Computed values

Crystal	Symmetry	Case	Method	Electron affinity [eV]
NiCo2TiSi2(100) surface	Pmn2_1	thickness t = 3.6 Å	DFT-PBEsol	3.87